At the phonons alone in r2SCAN, at 300 K level, Ir4Cu [#166] shows an electron mean free path λ at 300 K (r2SCAN) of 7.9 nm.
At the r²SCAN level, MoGeSi [#153] shows an upshift of the highest-wavenumber Raman line at 1% compressive linear strain of 15.7 1/cm.
At the r²SCAN level, CdGaAlSe4(100) [#82] shows an IP of 6.15 eV.
At the r²SCAN level, Ce2NiRu3Si4 [P-4m2] shows a heat of formation of -0.88 eV per atom.
According to r²SCAN, La2GeAs(101) [#63] has a γ_surf of 0.71 J m-2.
According to Boltzmann equation in PET-MAD, on a structure that the potential relaxed and DFT didn't, Al2SiO5 [Pnnm] (temperature: 300) has an orientationally averaged κph at T = 300 K from the BTE with MLIP force constants of 10.54 W m⁻¹ K⁻¹, a phonon thermal conductivity in the direction of highest conductivity at 300 K from Boltzmann transport calculations with an ML potential of 13.07 W m⁻¹ K⁻¹, a Boltzmann-transport lattice thermal conductivity κl along the poorest-conducting direction at 300 K from a machine-learned force field of 7.42 W m⁻¹ K⁻¹, a max-to-min anisotropy ratio of the phonon thermal conductivity at 300 K from BTE calculations with a machine-learned force field of 1.76, a mean phonon thermal conductivity κph at 300 K for isotopically pure material (Boltzmann transport, machine-learned force field) of 10.56 W m⁻¹ K⁻¹ and a mode-averaged relative phonon linewidth ⟨Γ/ω⟩ (MLFF + BTE, 300 K) of 1.78 %. In the lab, it shows a thermal conductivity of 11 W/(m K) (andalusite, 273 K).
According to r²SCAN, YRh3B2 [#191] has a magnetic moment of 0.00 μB per atom.
According to r2SCAN+D4, alpha-molybdic anhydride has a magnetic moment of 0.00 μB per atom.